RhTbSi3 in I4mm by r2SCAN => CIE L* 79, CIELAB red-green coordinate a* 2, CIE b* 1, CIE 1976 a,b chroma 2
Al2ZrSc in Cmmm by r2SCAN => mean atoms-in-molecules (AIM) basin volume for Sc 12.6 Å3, mean atoms-in-molecules (AIM) basin volume for Zr 18.1 Å3, mean atoms-in-molecules (AIM) basin volume for Al 23.2 Å3